Computed values

At the r²SCAN level, SnO2 (P42/mnm) at a substitutional H doping level of 8.6×10²⁰/cm³ (1.56% of O positions) (periodic dopants in the neutral charge state, lattice vectors of the r2SCAN-relaxed undoped host, spin-orbit effects omitted) (remark: not checked against measurements) shows an electron–dopant scattering potential (rms matrix element × cell volume) for states 0.66 Å⁻¹ apart and 1.28 eV from the band edge of 190 eV Å³. At the r2SCAN on HSE06 geometries level, the Cr_i-Al_Si associate in silicon (charge +1, spin 2, about Cs symmetry, nucleus: Cr with 1 Al at 2.48 Å and 9 Si at 2.53 to 2.83 Å, part of the defect and with the most spin) (remark: not checked against measurements) shows a ⁵³Cr quadrupolar coupling constant CQ of 12.0 MHz. According to RPBE, a single Cu adatom on bare Ti-terminated TiN(111) (remark: the same calculation in r2SCAN+rVV10 missed its lab check on metal adatoms; the program warned about an electronic state; the slab's magnetism may be an artefact) has an adatom adsorption energy E_ads (gas-phase atom as zero, negative if bound) of -3.096 eV. According to r2SCAN+rVV10, AlMe2(OiPr) adsorbed on hydroxylated monoclinic ZrO2(-111), with 4.5 bridging OH per nm² (associative (non-dissociative) adsorption at 0.75 nm⁻²) (remark: not checked against measurements; counts from the monomer, though the vapour can be largely dimers; a bond of the surface opens) has an E_slab+ads − E_slab − E_ads,free of -3.15 eV.